Simulation summary

Formula & System & Functional & Hf 5d character of the orbital vacated on vertical ionization [%] & Hf 6s character of the orbital vacated on vertical ionization [%] & Cl 3p character of the orbital vacated on vertical ionization [%] & Proportion of the orbital vacated on vertical ionisation lying outside the occupied shells of the free atoms [%] & Root-mean-square radius of the orbital emptied on vertical ionisation [Å] \\
\hline
gaseous HfCl3(NH3) & name: amminetrichlorohafnium & ωB97M-V//ωB97X-D3(BJ) & 63 & 22 & 4 & 8 & 1.7 \\